Computed values

Q: What does r2SCAN give for Ni15Si4Zn (space group P4/mmm)?
A: The Ni 3d contribution to N(EF) in states per eV per Ni atom is 0.65, the Zn 3d contribution to N(EF) in states per eV per Zn atom is 0.014 and the Si 3p contribution to N(EF) in states per eV per Si atom is 0.095.

Task: estimate the r2SCAN result for LaRhHg (space group Cmcm).
Answer: La 5d contribution to N(EF) in states per eV per La atom 0.50, La 4f contribution to N(EF) in states per eV per La atom 0.060, Rh 4d contribution to N(EF) in states per eV per Rh atom 0.39 and Hg 5d contribution to N(EF) in states per eV per Hg atom 0.011